| crystal | symmetry | case | theory | surface energy γ [J/m^2] |
|---|---|---|---|---|
| Ca3Ga2Hf2SiO12 | I41/acd | (110) surface | DFT-r2SCAN | 1.9 |
| CuSm3GeS7 | P6_3 | (10-11) slab | DFT-r2SCAN | 0.8 |
| Ba5Sb2O2 | P4/mmm | (110) slab | r2SCAN+rVV10 | 0.7 |
| EuLi2GeS4 | I-42m | (110) slab | DFT-r2SCAN | 0.6 |